Calculated properties

compound & symmetry & system & method & remark & result \\
\hline
La$_{2}$Mg$_{3}$Sr & No. 123 & (1 1 0) slab, 11.3 Å thin film & DFT-HSE06 & doubtful & DOS within ~0.2 eV of E$_{F}$ 0.720 states/eV per atom \\
Ni$_{6}$Ge$_{2}$Si & No. 189 & - & optPBE-vdW & - & DOS within ~0.2 eV of E$_{F}$ 0.311 states/eV per atom \\
ScY$_{2}$Te$_{2}$ & No. 127 & (1 0 0) slab, 12.0 Å thin film & DFT-PBEsol & - & DOS within ~0.2 eV of E$_{F}$ 1.093 states/eV per atom \\
InPt$_{3}$ & No. 194 & (0001) slab, 9.2 Å thin film & DFT (LDA) & - & DOS within ~0.2 eV of E$_{F}$ 1.137 states/eV per atom \\
SrCd2Ge2 & I4/mmm & (100) surface, 4.5 Å film & DFT-PBEsol & - & DOS within ~0.2 eV of E$_{F}$ 0.416 states/eV per atom \\
Ni$_{5}$Ru$_{4}$V$_{4}$ & No. 87 & (1 0 0) slab, 13.8 Å thin film & r2SCAN+rVV10 & - & DOS within ~0.2 eV of E$_{F}$ 0.885 states/eV per atom \\
NiCoFe & No. 62 & (0 0 1) slab, 7.4 Å thin film & DFT-r2SCAN & - & DOS within ~0.2 eV of E$_{F}$ 0.643 states/eV per atom; DOS spin polarization near E$_{F}$ -37.89 %; maximum local spin moment 3.188 Bohr magnetons \\
Ga$_{2}$Rh$_{3}$V & No. 123 & (1 1 0) slab, 8.0 Å thin film & vdW-DF3-opt2 & - & DOS within ~0.2 eV of E$_{F}$ 0.660 states/eV per atom \\
Hf3TaS2Se6 & P2/m & sheet, 1 layer & rev-vdW-DF2 & doubtful & DOS within ~0.2 eV of E$_{F}$ 0.384 states/eV per atom \\
CuPtZr$_{4}$ & No. 123 & (1 1 0) slab, 4.6 Å thin film & DFT-r2SCAN & - & DOS within ~0.2 eV of E$_{F}$ 1.127 states/eV per atom \\
Mo$_{5}$Ta$_{2}$ & No. 166 & - & DFT-HSE06 & - & DOS within ~0.2 eV of E$_{F}$ 0.340 states/eV per atom \\
Y2PtSi & - & (001) film, about 7 Å thick (on the ordered crystal's own axes) & DFT-PBEsol & doubtful & DOS within ~0.2 eV of E$_{F}$ 0.441 states/eV per atom \\
Cu$_{5}$Sc$_{6}$Mg & No. 65 & (0 1 0) slab, 20.8 Å thin film & DFT-PBEsol & - & DOS within ~0.2 eV of E$_{F}$ 0.778 states/eV per atom \\
CuRh$_{3}$ & No. 139 & (1 0 0) slab, 5.6 Å thin film & DFT-r2SCAN & doubtful & DOS within ~0.2 eV of E$_{F}$ 1.571 states/eV per atom \\
Zn$_{2}$Cu$_{2}$Au$_{2}$Pd & No. 12 & - & r2SCAN+SOC & - & DOS within ~0.2 eV of E$_{F}$ 0.286 states/eV per atom \\
Ni$_{3}$Pt$_{4}$W$_{2}$ & - & (100) surface slab, roughly 8 angstroms thick, using the ordered phase's crystallographic axes, outermost nickel atoms replaced by palladium & DFT-HSE06 & - & DOS within ~0.2 eV of E$_{F}$ 0.444 states/eV per atom \\
NiAl & P3m1 & - & DFT-PBEsol & - & DOS within ~0.2 eV of E$_{F}$ 0.581 states/eV per atom \\
CrHfN & No. 129 & (1 0 0) slab, 9.3 Å thin film & DFT-PBEsol & doubtful & DOS within ~0.2 eV of E$_{F}$ 0.512 states/eV per atom; DOS spin polarization near E$_{F}$ 9.52 %; maximum local spin moment 1.485 Bohr magnetons \\
PdSrP & No. 198 & (0 0 1) slab, 6.4 Å thin film & DFT-r2SCAN & - & DOS within ~0.2 eV of E$_{F}$ 0.433 states/eV per atom \\
SnZn$_{5}$Sc$_{6}$ & - & (010) surface slab, ≈7-Å-thick layer, film plane {110} in the underlying cubic frame, outermost Sc exchanged for Lu & DFT-HSE06 & - & DOS within ~0.2 eV of E$_{F}$ 0.523 states/eV per atom \\
W$_{2}$Ti & No. 139 & - & r2SCAN+SOC & - & DOS within ~0.2 eV of E$_{F}$ 0.895 states/eV per atom; ⟨v$_{F}$⟩ 4.393 10⁵ m/s \\
TiNi & No. 62 & (0 1 0) slab, 6.1 Å thin film & r2SCAN+rVV10 & - & DOS within ~0.2 eV of E$_{F}$ 1.194 states/eV per atom \\
ZrMg & - & (001) surface slab, ≈10-Å-thick layer, film plane {100} in the underlying cubic frame, outermost Mg exchanged for Zn & DFT-r2SCAN & - & DOS within ~0.2 eV of E$_{F}$ 1.038 states/eV per atom \\
BaAsF & No. 63 & (0 0 1) slab, 10.8 Å thin film & optPBE-vdW & - & DOS within ~0.2 eV of E$_{F}$ 0.174 states/eV per atom \\